First-principles data

crystal & symmetry & case & functional & remark & result \\
\hline
OH-terminated amorphous Al$_2$O$_3$ (7.2 OH nm⁻²) & - & CF3COOH adsorbed, slab cell with a surface area of 1.11 nm² & transition-state theory on HSE06-D3(BJ)//r2SCAN+rVV10 & not checked against measurements; one patch of a glass that a learned potential made; the slab has a lower form & Arrhenius parameter E$_a$ of molecular desorption at 250 °C 1.24 eV; log10 of the rate coefficient for molecular desorption in s⁻¹ at 150 °C 3.5; log10 of the rate coefficient for molecular desorption in s⁻¹ at 250 °C 6.3; log10 of the rate coefficient for molecular desorption in s⁻¹ at 350 °C 8.2; log10 of the rate coefficient for molecular desorption in s⁻¹ at 450 °C 9.6 \\
Si(100)-(2×1):H,OH with one of each on every dimer and all OH along the same edge of the row & - & surface O atom (bonded to H and Si, and to Al of the adsorbate; donating an H bond to O; level with the adsorbate-free surface's top heavy atom) beside intact adsorbed AlMe3, θ = 0.85 nm⁻² & r2SCAN+rVV10 & at best metastable, as a reacted form is lower & internuclear distance of the oxygen-hydrogen bond 0.98 angstrom; internuclear distance of the oxygen-silicon bond 1.72 angstrom; oxygen–aluminum bond distance to the adsorbate 1.95 angstrom; H-to-acceptor separation in the H bond donated to oxygen 2.01 angstrom \\
cation-codoped polar orthorhombic ZrO$_2$ containing Mg (3.12% of cation sites) and Nb (6.25% of cation sites) & - & relaxed lattice parameters and positions (zero stress), one Zr$_{29}$Nb$_2$MgO$_{64}$ SQS, no configurational averaging & r2SCAN+rVV10 & - & effective coordination of O atoms 3.4; average bond length of O 2.135 angstrom \\
gas-phase negative ion formation via e⁻ + RhF$_3$ → RhF$_2$⁻ + F & - & - & CCSD(T)//ωB97X-D3(BJ) & not checked against measurements & thermodynamic threshold energy at 0 K -0.15 eV \\
LaAuBi$_2$ & No. 129 & structure optimized with r2SCAN & r2SCAN+SOC + Boltzmann transport with a constant mean free path & the same calculation in r2SCAN missed its lab check; without dispersion, so weakly bound layers or chains may lie too far apart; may not be converged; so anisotropic that a polycrystal's value can lie far from the mean & ordinary low-field Hall coefficient R$_H$ for B ∥ a at 295 K (negative for electrons) -17.6 ×10⁻¹⁰ m³/C; weak-field ordinary Hall constant at 295 K for a c-axis field (positive if hole-like) -12.4 ×10⁻¹⁰ m³/C; ordinary Hall effect (OHE) coefficient averaged over orientations at 295 K (weak field, negative for electrons) -15.9 ×10⁻¹⁰ m³/C \\
monoclinic hafnium dioxide & - & Br at the O position, 3-fold Hf-coordinated O site, mean distance 2.08 Å, total magnetic moment 1 μB for q = +4 and 0 μB for q = +3 & HISS + one-dimensional multiphonon theory with HSE06 coupling & it has rearranged away from the named sites; one charge is never the lowest (negative U); the host also self-traps holes; the repulsion is overstated; such values missed their lab check badly, and real capture can be far faster & direct multiphonon-emission cross section for valence-band hole capture at 300 K, q = +3 6.5e-24 cm² \\
a-In-Ga-Zn-O (In:Ga:Zn = 1:1:4) containing an O_i defect & - & at a site where it rests at charge 0 as a peroxide ion, with O bonded to Zn at 1.94 Å, Zn at 1.94 Å, In at 2.54 Å, and O bonded to In at 2.12 Å, Zn at 2.21 Å, Fermi level at the conduction band minimum, against ½O2 & HISS & a learned potential made the glass; not checked against measurements, and a related check on crystals missed; a single hole may be bound too weakly; one site in one model; a lower form of another sort isn't counted & formation energy in charge state -1 -0.12 eV \\
bare (010) face of alpha-phase MoO$_3$ & - & ligand transfer O* + NbF5 → O-NbF4* + F*, which hands F to a top Mo atom (originally bonded to 6 O), A = 1.29 nm² per surface cell & ωB97M-V//r2SCAN+rVV10 & not checked against measurements; a higher saddle may lie on the way; a lower path may exist; the slab may be too thin & intrinsic activation energy (relative to the adsorbed reactant) 1.19 eV; relative energy of the transition state, with the separated reactants as zero 0.52 eV; activation barrier in the reverse direction 0.29 eV; highest overall barrier between any state and a later state on the energy profile 1.19 eV \\
clean W(110) & - & surface W atom (bonded to 10 W, and to O of the adsorbate; 0.1 Å above the adsorbate-free surface's top heavy atom; one of 3 alike) beside reacted NO (split into N (on W) and O (on W)), θ = 0.88 nm⁻² & RPBE ΔSCF on r2SCAN+rVV10 geometries & its lab check passed, but had no case like this; other products may be lower & binding energy of the W 4f7/2 photoemission line (zero at the Fermi level, calibrated using one measured line) 31.50 eV; W 4f7/2 chemical shift referenced to the substrate's own W 4f7/2 line 0.11 eV \\
MoF₅* + SiI₃* → MoF₄* + SiFI₃* on Mo₃Si(110) (Si termination) & - & - & harmonic transition-state theory on optB88-vdW//rev-vdW-DF2 & the same calculation in rev-vdW-DF2 missed its lab check on barriers; a bond is so stretched that an adsorbate may be little more than its pieces & 300 °C reverse rate constant per site at unit coverages, log10(k/s⁻¹) -4.7 \\
normal spinel magnesium aluminum oxide & - & Cu interstitial & DD-RSH-CAM & a lower state may be missing; less sure for a partly filled d or f shell; the host's gap may be too wide; this method missed its lab check & ε(+2/+3) − E$_v$ 1.10 eV; E$_c$ − ε(+2/+3) 8.13 eV; ε(+1/+2) − E$_v$ 4.65 eV; E$_c$ − ε(+1/+2) 4.58 eV; ε(−1/+1) − E$_v$ 8.26 eV; E$_c$ − ε(−1/+1) 0.97 eV \\
amorphous Ga$_2$O$_3$ & - & Ga atom (neighbours O at 1.90, 1.92, 1.95, 1.99 and 2.01 Å; nearest metal Ga at 2.83 Å; 4.2 Å from the defect) at interstitial H (charge 0; as H on metal; nearest metals Ga at 1.8 Å, Ga at 2.2 Å, Ga at 2.6 Å, Ga at 2.8 Å and Ga at 3.4 Å) & DFT (r2SCAN) & a learned potential made the glass; this form is never the stable one in HSE06 & local s spin magnetization inside the PAW sphere 0.001 electrons; l = 1 projected spin population in the atom's PAW augmentation sphere 0.001 electrons; d-orbital spin population in the atom's PAW sphere 0.001 electrons \\
elementary step Zn(C$_2$H$_5$)$_2$* + * → Zn(C$_2$H$_5$)* + C$_2$H$_5$* on Ir(111) & - & - & optB88-vdW//rev-vdW-DF2 & the same calculation in rev-vdW-DF2 missed its lab check; it probably has a faster way to split; further bonds break past the saddle & barrier height from the adsorbed reactant to the transition state 0.01 eV; apparent activation energy relative to the gas-phase reactant -1.80 eV \\
wurtzite GaN with 8.33% Lu on the cation sublattice & - & (0001) film, equibiaxial strain -1%, one SQS realization (Ga$_{44}$Lu$_4$N$_{48}$), lowest unconstrained path found for polarization switching in 48 f.u. & HSE06 on r2SCAN+rVV10 geometries & not checked against measurements & barrier height for polarization switching 101.9 meV per formula unit \\
CH$_4$(a) → CH$_3$(a) + H(a) on CoSi(100)-Co/Si & - & - & optB88-vdW//rev-vdW-DF2 & the same calculation in rev-vdW-DF2 missed its lab check & barrier height from the adsorbed reactant to the transition state 0.75 eV; apparent activation energy relative to the gas-phase reactant 0.51 eV \\
Si$_{30}$C$_{10}$O$_{55}$H$_{30}$ model of organosilicate glass (SiCOH) with a methyl-to-silicon ratio of 1:3 & - & one Cl2 molecule, diffusion bottleneck in a single cell, its center 0.96 Å from the closest atom of the guest-free glass, closest contact d(Cl–H) = 2.58 Å & r2SCAN+rVV10 & the glass is a bond-switching model; a lower path may be missing & diffusion jump length λ 1.8 angstrom; largest shift in position of a glass atom from before to after the hop 1.1 angstrom; E$_m$ of that single hop from its higher-energy site (coarser settings) 0.08 eV; diffusion barrier of that individual hop from its more stable site, with coarser settings 0.18 eV \\
amorphous In2O3 & - & O atom (neighbours In at 2.09 Å (which has 6 O), In at 2.14 Å (5 O), In at 2.17 Å (6 O), In at 2.20 Å (5 O); 3.01 Å from the defect) at an O vacancy (charge 0; the missing O was bonded to 4 In; nearest metals In at 1.6 Å, In at 1.8 Å, In at 2.2 Å, In at 2.5 Å and In at 3.6 Å), 1 eV broadening, energy scale calibrated to ZnO's measured peak & r2SCAN with half a core hole & such values missed their lab check; a learned potential made the glass & O K-edge XANES onset energy at σ = 0.25 Mb 531.25 eV; centroid energy of the O K-edge absorption spectrum between 528 and 548 eV 538.75 eV; E$_{peak}$ (O K-edge XAS, peak 1 of 2) 533.6 eV; hν at the 2nd of 2 O K-edge absorption maxima 538.5 eV \\
gas-phase reaction ZnH(NEt2) → ZnH2 + EtN=CHMe & - & - & transition-state theory on ωB97M-V//PBE0-D3(BJ) & not checked against measurements & log10 of the first-order rate coefficient at the high-pressure limit, in s⁻¹, at 200 °C -5.0; log10 of the first-order rate coefficient at the high-pressure limit, in s⁻¹, at 300 °C -1.7; log10 of the first-order rate coefficient at the high-pressure limit, in s⁻¹, at 400 °C 0.6 \\
a free-standing (10-10) film of 6 cation layers cut from wurtzite (P63mc) GaN & - & 2×1 cell, with 2 NH3 taken up on each face per 33 Å² cell & r2SCAN+rVV10 & not checked against measurements & interlayer relaxation between cation layers 1 and 2 relative to the bulk (numbered from the surface, averaged over both faces) 0.4 %; interlayer relaxation between cation layers 2 and 3 relative to the bulk (numbered from the surface, averaged over both faces) 0.0 %; interlayer relaxation between cation layers 3 and 4 relative to the bulk (numbered from the surface, averaged over both faces) -0.1 % \\
alpha-germanium & - & P-vacancy complex, at the measured lattice, charge -3, atom: P with 3 Ge at 2.38 to 2.39 Å, part of the defect & PBEsol ΔSCF on r2SCAN geometries & such values missed their lab check, which had only other elements; one k-point can split like atoms by about 0.3 eV; less sure, as charge may have moved towards the hole & P 2p core-level binding energy shift relative to substitutional P on the Ge site in charge state +1 -1.44 eV \\
a 3-atom Pt cluster on Al(111) & - & lowest form found, unreacted with the surface & DFT-PBEsol & the same calculation in r2SCAN+rVV10 missed its lab check & island binding energy per atom with respect to well-separated adatoms (> 0 if bound) 0.22 eV; E_(N−1) + E$_1$ − E$_N$ (adsorbed clusters and isolated adatom) 0.42 eV; formation energy per atom relative to the bulk metal -0.53 eV \\
the aqueous cleavage of the Si-O bond of Si(OH)2-O in the ring Si(OH)2O(Si(OH)2O)3 (a cluster model of SiO2) by F⁻ & - & 3 further explicit waters, etchant at 1 mol/L, associative path & ωB97M-V/C-PCM//B3LYP-D4 & this method missed its lab check & largest free energy barrier at 25 °C measured from the reactants or any preceding minimum 51.4 kJ mol⁻¹; decadic logarithm of the Eyring–Polanyi rate per bond in s⁻¹ at 25 °C with etchant at 1 mol dm⁻³ 3.8 \\
hydroxylated wurtzite ZnO(0001) with 5.6 bridging OH per nm², plus 0.9 HF per nm² adsorbed on it & - & reaction HF(g) → HF(surface, split or whole), A = 1.08 nm² per surface cell & r2SCAN+rVV10 & not checked against measurements; a rebuilt layer, which a real surface needn't reach; the polar slab has an unscreened field & mean energy change of the reaction on going from zero to this coverage -1.78 eV \\
gas-phase reaction MoF2Cl3 → MoF2Cl2 + Cl & - & - & ωB97M-V//PBE0-D3(BJ) & - & bond dissociation enthalpy at 298 K 212.6 kJ mol⁻¹; Δ$_r$G (298 K, 1 bar) 168 kJ mol⁻¹; Δ$_r$G (500 K, 1 bar) 139 kJ mol⁻¹; Δ$_r$G (700 K, 1 bar) 109 kJ mol⁻¹ \\